Simulation summary

[RPBE] HgCdSSe in No. 25: formation energy = -0.3 eV per atom